compound & symmetry & theory & remark & result \\
\hline
MgCr2ZrTe5 & Cm & r2SCAN+rVV10 & the magnetic order is undecided & magnetization M 0.84 Bohr magnetons per atom \\
Rb2GeS3 & C2/m & r2SCAN+rVV10 & - & E_form -1.12 eV atom⁻¹ \\
aluminium monofluoride & No. 129 & r2SCAN & - & magnetization M 0.00 Bohr magnetons per atom \\
Sc2HfSi & P42/n & r2SCAN & the magnetic order is undecided & magnetization M 0.19 Bohr magnetons per atom \\
Co₂IrSn & No. 147 & r2SCAN & - & ρ_calc 11.63 g/cm^3; energy relative to the most stable decomposition products 208 meV atom⁻¹; cohesive energy per atom 4.88 eV atom⁻¹; Fermi-level density of states 0.63 per eV per atom \\
barium titanium borate & No. 166 & r2SCAN+rVV10 & - & ρ_calc 4.27 g/cm^3; cohesive energy per atom 6.78 eV atom⁻¹ \\
tantalum dinitride & No. 12 & r2SCAN & - & magnetization M 0.00 Bohr magnetons per atom \\
In₄C₄PH₁₂ClF₁₂ & No. 216 & HSEsol & - & calculated energy gap 0.60 eV \\